Ti3NbO8 in #10 was studied in r²SCAN+U, where its nearest-neighbour Ti–O distance equals 1.94 angstrom and its nearest-neighbour Nb–O distance equals 2.00 angstrom.
The (132) surface of γ-Ti3O5 (top layer Ti3O5, then Ti3O5) was studied in r²SCAN, where its mean of the two principal surface stresses (tension positive) equals -0.7 N/m.